First-principles data

1. MgY2S3 in P-3m1, (11-20) surface, 7.6 Å film: DFT-r2SCAN WF 2.5 eV
2. VW in Fd-3m, neutral V-on-W antisite, 32-atom cell, V-rich: DFT-PBEsol formation energy E$_f$ 0.1 eV